First-principles data

LDA predicts that the (100) face of SrPtGe₃ (strontium platinum germanide) (I4mm) (d_slab = 6.7 Å) has a density of electronic states g(E) within roughly 0.2 eV on either side of the Fermi level of 0.490 states/eV per atom.